Simulation summary

With r²SCAN, we obtain for ordered Ta₂.₅Nb₀.₅C₂ [P4/m, tetragonal] an average volume per atom of 12 Å3/atom.
With GGA-PBEsol, we obtain for GaNa₄ICl₄ [C2/m, monoclinic] (remark: doubtful: two programs disagree under PBEsol) a m_h* (harmonic average over directions) of 0.999 m0.